Simulation summary

1. ZnEt2 adsorbed on bare anatase TiO2(001), coverage 0.78 per nm², intact: HSE06-D3//r2SCAN+rVV10 (remark: not checked against measurements; the real surface's reconstruction is left out; the surface is metastable, as it has a lower form; at best metastable, as a reacted form is lower in r2SCAN+rVV10; a bond of the surface opens) adsorption energy, negative when adsorption is favourable -1.76 eV
2. bare GaAs (110) slab subjected to −3.0% in-plane strain, neutral Si atom on Ga's site, A = 1.27 nm² per surface cell: RPBE//r2SCAN+rVV10 (remark: r2SCAN+rVV10 missed its lab check) segregation energy from the sixth atomic layer to the top atomic layer, negative if favourable -0.26 eV, segregation energy from the 6th to the 2nd atomic layer, negative if favorable -0.02 eV, ΔE_seg from layer 6 to layer 3, negative when the atom prefers layer 3 -0.10 eV, energy of the atom in the fourth layer relative to the sixth layer 0.18 eV
3. diffusion of C along the Σ9 (221)[1-10] symmetric tilt grain boundary of fcc Ir: r²SCAN (remark: this method missed its lab check) activation energy for migration of interstitial C along [1-10] 0.63 eV, activation energy for migration of interstitial C along [11-4] 2.29 eV
4. C on O's site in a stack of amorphous Al2O3 between TiN(001) electrodes with 5.2 more O per nm², 8.7 Å from the electrode's outer plane at interface 1, in the amorphous Al2O3, at a site bonded to 3 Al, 8.6×10¹³ per cm²: HSE06 (remark: one site in one model; includes another atom's leaving its site; includes a wider rearrangement of the stack; a lone defect's would differ; not checked against measurements) energy of formation with respect to graphite and isolated O2 molecules, with the Fermi level set by the electrode 8.12 eV
5. corundum (aluminum(III) oxide), Zn–H complex (Zn(Al)–H(i)), charge +1, spin 1/2, about C1 symmetry, nucleus: O with 3 Al at 1.89 to 1.98 Å, with the most spin: HSE06 Np↑ − Np↓ in the atom's PAW sphere 0.596 electrons
6. a-InZnO (In:Zn = 1:5), O atom (neighbours Zn at 1.97 Å (which has 4 O), In at 2.06 Å (4 O), In at 2.10 Å (5 O); 2.43 Å from the defect) at an O vacancy holding one H (charge +1; as H on metal; the missing O was bonded to 2 In and 2 Zn; nearest metals Zn at 1.9 Å, In at 2.2 Å, In at 2.4 Å, Zn at 2.7 Å and Zn at 3.6 Å): LAK on r2SCAN geometries (remark: such values missed their lab check; a learned potential made the glass) C_Q(¹⁷O) 4.95 MHz, quadrupole asymmetry parameter η 0.47
7. Ru(CO)5 adsorbed on Al-terminated RuAl(100) precovered with 5.0 C2H5 per nm², 1.61 nm² cell: r2SCAN+rVV10//rev-vdW-DF2 (remark: a rough estimate, and no saddle) E_pen through the adlayer (relative to the gas phase) 0.77 eV
8. gaseous PtH(CH3O)(CH3)2(CO): ωB97X-D3(BJ) (remark: a species has a lower, rearranged form) dipole moment 2.14 D